First-principles data

According to PBEsol, AlNiFeMn (space group F4̄3m, #216) has a Hill-averaged Poisson ratio of 0.282, a longitudinal sound velocity vl (polycrystalline) of 6.896 km s⁻¹, an aggregate shear-wave velocity VS of 3.798 km s⁻¹ and a Debye temperature derived from elastic moduli of 561.0 K.

According to PBEsol, GeSi₇ (space group R3m, #160) (-0.8% biaxial strain parallel to (0001)) has a hole effective mass mh* harmonically averaged over directions of 0.203 m_0, an E_strain of 1.756 meV atom⁻¹ and a half-trace of the in-plane stress tensor (compression negative) of -1.734 GPa.

At the r²SCAN level, ZnCs₄PAs (space group R3m, #160) shows a volume of 44.6 Å3/atom.

According to GFN1-xTB (tight binding), Al₅P₄As (space group R3m, #160) has a GH of 35.92 GPa, a VRH-averaged elastic modulus E of 91.82 GPa, an elastic stiffness c11 of 124.7 GPa, an elastic stiffness c12 of 45.17 GPa, an elastic stiffness c13 of 36.97 GPa and an elastic stiffness c33 of 133.3 GPa.